Computed values

| crystal | system | functional | remark | result |
|---|---|---|---|---|
| anatase TiO2(001) with a terminal hydroxyl coverage of 4.7 OH/nm² | reaction O-Ti(OtBu)3* + H2O → O-Ti(OH)(OtBu)2* + tBuOH (co-reactant's ligand exchange; following O-H* + Ti(OtBu)4 → O-Ti(OtBu)3* + tBuOH; the grafted Ti is bonded to one O and one OH of the surface), cell cross-section 1.28 nm² parallel to the surface | r2SCAN+rVV10 | - | minimum possible magnitude of the imaginary frequency at the saddle point 186 cm-1 |
| α-cristobalite SiO2(101) with 4.9 single silanols per nm² | reaction O-GeCl3* + H2O → O-GeCl2(OH)* + HCl (co-reactant's ligand exchange; following O-H* + GeCl4 → O-GeCl3* + HCl; the grafted Ge is bonded to one O of the surface), 1.63 nm² cell | r2SCAN+rVV10 | so low a frequency is only rough | lower limit on ν_i of the TS imaginary mode 172 cm-1 |
| amorphous Ta2O5 with 4.7 OH per nm² | reaction O-Zr(NEtMe)3* + H2O → O-Zr(NEtMe)2(OH)* + HNEtMe (co-reactant's ligand exchange; following O-H* + Zr(NEtMe)4 → O-Zr(NEtMe)3* + HNEtMe; the grafted Zr is bonded to one O and one OH of the surface), 1.27 nm² cell | r2SCAN+rVV10 | one patch of a glass that a learned potential made; other bonds change too; the saddle covers only a later part of the step | minimum possible magnitude of the imaginary frequency at the saddle point 214 cm-1 |
| β-Si3N4(0001) with 6.0 F and 6.0 NH per nm² | etch step (*N)2SiF2 + HF(g) + H2O(g) → (*N)SiF3 + *NH + H2O(g) (HF breaking the Si-N back bond, with H2O as the proton's relay; once the site has reacted with 1 HF; the site also has a dative bond to *NH2), 1.50 nm² cell | r2SCAN+rVV10 | so low a frequency is only rough | lower limit on the imaginary-mode frequency ν_i at the saddle point 174 cm-1 |
| H-covered Ge(111) with one adatom bound to each topmost Ge | etch step (*Ge)GeHF2 → *GeF + GeHF(g) (GeHF leaving), computational cell spanning 1.25 nm² in the surface plane | r2SCAN+rVV10 | the saddle covers only part of the step; so low a frequency is only rough | lower limit on the imaginary-mode frequency ν_i at the saddle point 126 cm-1 |
| bare (111) surface of cubic bixbyite In2O3 | etch step *InCl2 + HCl(g) → *InCl2-Cl + H (on 1 O) (HCl splitting its H-Cl bond; once the site has reacted with 2 HCl), computational cell spanning 1.78 nm² in the surface plane | r2SCAN+rVV10 | the reference surface relaxed to a lower form; so low a frequency is only rough | lower limit on the imaginary-mode frequency ν_i at the saddle point 67 cm-1 |
| fluorinated wurtzite ZnO (10-10) surface carrying 11.9 F atoms per nm² | etch step *ZnF + HF(g) → *ZnF-F + H (on 1 O), where F is shared with Zn and Zn (HF splitting its H-F bond), r(Zn–O) 1.88, 1.93 and 1.99 Å, r(Zn–F) 2.05 Å in the initial state, 1.34 nm² cell | r2SCAN+rVV10 | the saddle covers only a later part of the step; the surface is metastable, as it has a lower form; so low a frequency is only rough | lower limit on the imaginary-mode frequency ν_i at the saddle point 46 cm-1 |
| CaF2(111) | ligand transfer F* + Sn(acac)2 → acac* + SnF(acac), which hands acac to a top Ca atom (originally bonded to 7 F), 1.52 nm² cell | r2SCAN+rVV10 | - | lower bound on the imaginary frequency of the first-order saddle point 38 cm-1 |